Computed values

## rhombohedral KCd<sub>4</sub>P<sub>3</sub> in R-3m, Ag dopant on a Cd site (3-fold site), 25% Ag-doped, under -3% (0001) epitaxial strain
LDA results
remark: doubtful
total spin magnetic moment of the cell: 0.000 μB
highest spin magnetic moment among all atomic sites: 0.000 μB

## Ga2AlN3 in P3m1, C substituting for N (next to 4 Ga), under +4.5% of biaxial strain in the (0001) plane ({111} on the underlying cubic axes), 1 in 12
optB88-vdW results
remark: doubtful: the moment doesn't fit the electron count, so bands are partly filled on this k-mesh
total spin magnetic moment of the cell: 0.542 μB
highest spin magnetic moment among all atomic sites: 0.215 μB

## trigonal MgCdZnO<sub>3</sub> in P3m1, neutral Cd-site vacancy (site 1 of 2), calculated in a cell of 36 atoms
PBEsol results
remark: doubtful: the moment doesn't fit the electron count, so bands are partly filled on this k-mesh
total spin magnetic moment of the cell: 1.837 μB
highest spin magnetic moment among all atomic sites: 0.438 μB

## monoclinic ordered Ga<sub>0.875</sub>Al<sub>0.125</sub>As in Pm, neutral As-site vacancy (site 5 of 6), calculated in a cell of 32 atoms
r2SCAN+D4 results
remark: doubtful: the moment doesn't fit the electron count, so bands are partly filled on this k-mesh
total spin magnetic moment of the cell: 0.630 μB
highest spin magnetic moment among all atomic sites: 0.064 μB

## TiSiC2 in R3m, P substituting for C (next to 1 Si and 3 Ti), 1 in 14
r2SCAN results
remark: doubtful
total spin magnetic moment of the cell: 0.481 μB
highest spin magnetic moment among all atomic sites: 0.060 μB

## Ge3Si in P3m1, neutral Ge vacancy (site 8 of 9), 48-atom cell
PBEsol results
remark: doubtful
total spin magnetic moment of the cell: 0.222 μB
highest spin magnetic moment among all atomic sites: 0.045 μB

## rhombohedral BiFe<sub>2</sub>AlO<sub>6</sub> in R3, neutral Bi-site vacancy, calculated in a cell of 40 atoms
PBE results
total spin magnetic moment of the cell: 3 μB
highest spin magnetic moment among all atomic sites: 3.492 μB

## Cd₂AsBr in P3m1, Sb_Cd center (4-fold site), 1 in 18
PBE results
remark: doubtful: the moment doesn't fit the electron count, so bands are partly filled on this k-mesh
total spin magnetic moment of the cell: 2 μB
highest spin magnetic moment among all atomic sites: 1.383 μB

## tetragonal RbMnSb in P4/nmm, Mg dopant on a Mn site, -1.5% biaxial strain in the (001) plane (indexed on the ordered cell), 1 in 8
BLYP results
total spin magnetic moment of the cell: 5 μB
highest spin magnetic moment among all atomic sites: 3.881 μB

## β-indium(II) selenide in P6<sub>3</sub>/mmc, Ge dopant on an In site, biaxial ε<sub>∥</sub> = -4.5% on (0001), doping level 1/16
HSE03 results
remark: doubtful
total spin magnetic moment of the cell: 0.500 μB
highest spin magnetic moment among all atomic sites: 0.064 μB

## monoclinic Al<sub>2</sub>GeSiO<sub>7</sub> in Cm, F dopant on an O site (site 5 of 5), 14.3% F-doped
mBJ results
total spin magnetic moment of the cell: 1 μB

## trigonal Na<sub>2</sub>TeO in P31m, N dopant on an O site (next to 3 Na and 1 Te), 11.1% N-doped
PBE results
remark: doubtful: the moment doesn't fit the electron count, so bands are partly filled on this k-mesh
total spin magnetic moment of the cell: 1.121 μB
highest spin magnetic moment among all atomic sites: 0.455 μB

## trigonal InAl<sub>5</sub>N<sub>6</sub> in P3m1, C dopant on a N site (site 4 of 6), 16.7% C-doped
r2SCAN results
remark: doubtful
total spin magnetic moment of the cell: 0.235 μB
highest spin magnetic moment among all atomic sites: 0.081 μB

## cubic ordered CdS<sub>0.75</sub>Se<sub>0.25</sub> in P-43m, Sb dopant on a S site, substitution level 1/12
PBE results
remark: doubtful: the moment doesn't fit the electron count, so bands are partly filled on this k-mesh
total spin magnetic moment of the cell: 0.556 μB
highest spin magnetic moment among all atomic sites: 0.112 μB

## cubic caesium hexachlorogermanate in Fm-3m, neutral interstitial Cs, calculated in a cell of 36 atoms
optB86b-vdW results
remark: doubtful
total spin magnetic moment of the cell: 0.002 μB
highest spin magnetic moment among all atomic sites: 0.000 μB

## tetragonal ordered Ge<sub>0.5</sub>Si<sub>0.5</sub>C in P-4m2, neutral C-site vacancy, calculated in a cell of 32 atoms
PBE+D3(BJ) results
remark: doubtful: the moment doesn't fit the electron count, so bands are partly filled on this k-mesh
total spin magnetic moment of the cell: 0.929 μB
highest spin magnetic moment among all atomic sites: 0.108 μB